With DFT (r2SCAN), we obtain for HfIr$_{2}$Zn [No. 225] a lightness in the CIE L*a*b* color space of 79, a CIELAB a* of 4, a b* (CIELAB color) of 20 and a C* value in CIELAB color space of 21.
With DFT (r2SCAN), we obtain for Sr$_{2}$CaPt$_{2}$ [No. 127] a lightness in the CIE L*a*b* color space of 73, a CIELAB a* of -3, a b* (CIELAB color) of 3 and a C* value in CIELAB color space of 4.
With DFT (r2SCAN), we obtain for RuPd$_{2}$Pt$_{2}$ [No. 166] a lightness in the CIE L*a*b* color space of 90, a CIELAB a* of 1, a b* (CIELAB color) of 2 and a C* value in CIELAB color space of 3.
With DFT (r2SCAN), we obtain for Ca$_{4}$NiGa$_{3}$ [No. 25] a lightness in the CIE L*a*b* color space of 78, a CIELAB a* of 5, a b* (CIELAB color) of 3 and a C* value in CIELAB color space of 6.
Calculations on BaSbAs [Amm2] with r²SCAN+rVV10 yield a lightness in the CIE L*a*b* color space of 74, a CIELAB a* of 0.00, a b* (CIELAB color) of 9 and a C* value in CIELAB color space of 9.
Calculations on BaMg$_{2}$Si$_{2}$ [No. 11] with DFT (r2SCAN) yield a lightness in the CIE L*a*b* color space of 74, a CIELAB a* of -1, a b* (CIELAB color) of -5 and a C* value in CIELAB color space of 5.
Calculations on PtInGe [C2/m] with DFT (r2SCAN) yield a lightness in the CIE L*a*b* color space of 79, a CIELAB a* of 2, a b* (CIELAB color) of 3 and a C* value in CIELAB color space of 4.
With DFT (r2SCAN), we obtain for Ta$_{3}$In [No. 123] a lightness in the CIE L*a*b* color space of 76, a CIELAB a* of 4, a b* (CIELAB color) of -1 and a C* value in CIELAB color space of 4.
Calculations on CuPdSe2 [Pmna] with DFT (r2SCAN) yield a lightness in the CIE L*a*b* color space of 69, a CIELAB a* of 1, a b* (CIELAB color) of 7 and a C* value in CIELAB color space of 7.
Calculations on Co$_{2}$AlB$_{2}$ [No. 65] with DFT (r2SCAN) yield a lightness in the CIE L*a*b* color space of 69, a CIELAB a* of 3, a b* (CIELAB color) of 2 and a C* value in CIELAB color space of 4.
Calculations on TaNbMo$_{3}$ [No. 12] with DFT (r2SCAN) yield a lightness in the CIE L*a*b* color space of 82, a CIELAB a* of 1, a b* (CIELAB color) of -2 and a C* value in CIELAB color space of 2.
Calculations on RhPt3Al [Cmcm] with DFT (r2SCAN) yield a lightness in the CIE L*a*b* color space of 85, a CIELAB a* of -1, a b* (CIELAB color) of 3 and a C* value in CIELAB color space of 3.
With DFT (r2SCAN), we obtain for LaCuGe$_{3}$ [No. 65] a lightness in the CIE L*a*b* color space of 79, a CIELAB a* of 0.00, a b* (CIELAB color) of 2 and a C* value in CIELAB color space of 2.
Calculations on Li$_{4}$Au$_{2}$CdAl [No. 115] with DFT (r2SCAN) yield a lightness in the CIE L*a*b* color space of 94, a CIELAB a* of -1, a b* (CIELAB color) of 9 and a C* value in CIELAB color space of 10.
With DFT (r2SCAN), we obtain for LiYbGaF$_{6}$ [No. 163] a lightness in the CIE L*a*b* color space of 22, a CIELAB a* of -2, a b* (CIELAB color) of -8 and a C* value in CIELAB color space of 8.
With DFT (r2SCAN), we obtain for Ca$_{2}$MgCu$_{2}$ [No. 71] a lightness in the CIE L*a*b* color space of 90, a CIELAB a* of -4, a b* (CIELAB color) of 10 and a C* value in CIELAB color space of 11.
With DFT (r2SCAN), we obtain for SrPd [No. 62] a lightness in the CIE L*a*b* color space of 72, a CIELAB a* of 2, a b* (CIELAB color) of 3 and a C* value in CIELAB color space of 4.
Calculations on BaCu2Sb2 [C2/m] with DFT (r2SCAN) yield a lightness in the CIE L*a*b* color space of 73, a CIELAB a* of 0.00, a b* (CIELAB color) of 3 and a C* value in CIELAB color space of 3.
With DFT (r2SCAN), we obtain for Ti$_{2}$MnFe [No. 123] a lightness in the CIE L*a*b* color space of 73, a CIELAB a* of 1, a b* (CIELAB color) of -2 and a C* value in CIELAB color space of 2.
With DFT (r2SCAN), we obtain for Y$_{6}$Cu$_{5}$Al [No. 65] a lightness in the CIE L*a*b* color space of 72, a CIELAB a* of 0.00, a b* (CIELAB color) of 5 and a C* value in CIELAB color space of 5.
With DFT (r2SCAN), we obtain for Mg5In [P-62m] a lightness in the CIE L*a*b* color space of 96, a CIELAB a* of 0.00, a b* (CIELAB color) of 0.00 and a C* value in CIELAB color space of 0.00.
With DFT (r2SCAN), we obtain for Ca$_{4}$AgGa [No. 15] a lightness in the CIE L*a*b* color space of 86, a CIELAB a* of 0.00, a b* (CIELAB color) of 3 and a C* value in CIELAB color space of 3.
With DFT (r2SCAN), we obtain for Sc$_{4}$ZrGa$_{5}$ [No. 123] a lightness in the CIE L*a*b* color space of 76, a CIELAB a* of 0.00, a b* (CIELAB color) of -1 and a C* value in CIELAB color space of 1.
Calculations on Ca$_{7}$Tl$_{3}$N$_{2}$ [No. 65] with DFT (r2SCAN) yield a lightness in the CIE L*a*b* color space of 69, a CIELAB a* of -2, a b* (CIELAB color) of 1 and a C* value in CIELAB color space of 2.
With DFT (r2SCAN), we obtain for Y$_{8}$AuSe$_{4}$S$_{3}$ [No. 166] a lightness in the CIE L*a*b* color space of 71, a CIELAB a* of 2, a b* (CIELAB color) of 11 and a C* value in CIELAB color space of 12.
With DFT (r2SCAN), we obtain for CoNiSi$_{4}$ [No. 166] a lightness in the CIE L*a*b* color space of 66, a CIELAB a* of -3, a b* (CIELAB color) of -9 and a C* value in CIELAB color space of 10.
With DFT (r2SCAN), we obtain for Mg$_{7}$Rh [No. 166] a lightness in the CIE L*a*b* color space of 87, a CIELAB a* of 1, a b* (CIELAB color) of 0.00 and a C* value in CIELAB color space of 1.
With DFT (r2SCAN), we obtain for spinel Ni$_{3}$S$_{4}$ a lightness in the CIE L*a*b* color space of 79, a CIELAB a* of 3, a b* (CIELAB color) of 7 and a C* value in CIELAB color space of 7.
With DFT (r2SCAN), we obtain for Ca$_{2}$MgCu$_{4}$Si$_{3}$ [No. 115] a lightness in the CIE L*a*b* color space of 76, a CIELAB a* of 8, a b* (CIELAB color) of 6 and a C* value in CIELAB color space of 10.
Calculations on Ti$_{3}$Ni [No. 63] with DFT (r2SCAN) yield a lightness in the CIE L*a*b* color space of 78, a CIELAB a* of 2, a b* (CIELAB color) of -2 and a C* value in CIELAB color space of 3.
With DFT (r2SCAN), we obtain for Sc$_{3}$RhO [No. 63] a lightness in the CIE L*a*b* color space of 72, a CIELAB a* of 8, a b* (CIELAB color) of 9 and a C* value in CIELAB color space of 12.
Calculations on AgBi$_{3}$O$_{6}$ [No. 36] with DFT (r2SCAN) yield a lightness in the CIE L*a*b* color space of 50, a CIELAB a* of 7, a b* (CIELAB color) of -4 and a C* value in CIELAB color space of 8.